DFT results

Crystal  Symmetry  Case  Method  Result
niobium nitride Nb5N6  P63/mcm, no. 193  (10-12) slab  the study of adsorption in HSE06+D4 (starting from r2SCAN's structures)  H* adsorption energy ΔE_ads (hybrid DFT, HSE06+D4) -0.88 eV
platinum silver boride Pt2Ag2B  P4/mbm, no. 127  -  r2SCAN  mean atomic volume 15.3 Å3/atom
intermetallic Zr15Co13Bi15  R3m, no. 160  -  r2SCAN  bulk modulus B0 124 GPa
PbZnB2O6  P21/c, no. 14  -  r2SCAN+rVV10  magnetization M 0.00 μ_B/atom
indium tungsten oxide In2WO4  C2, no. 5  -  r2SCAN+rVV10  mass density 6.07 g/cm^3; cohesive energy per atom 5.24 eV atom⁻¹
yttrium rhodium arsenide YRh2As  Pnma, no. 62  -  r2SCAN+rVV10  mass density 8.97 g/cm^3; ΔE vs. competing phases 33 meV per atom; cohesive energy per atom 5.73 eV atom⁻¹; electronic density of states at the Fermi level N(EF) 0.60 per eV per atom
lithium indium niobium oxide Li13InNb14O28  R3, no. 146  -  HSE06 with spin-orbit coupling  spin–orbit lowering of the HSE06 gap Eg 0.06 eV
MgBeSe2  I-42d  -  HSE06 with spin-orbit coupling where it matters, at 300 K  HSE06 hole DOS mass 0.84 mₑ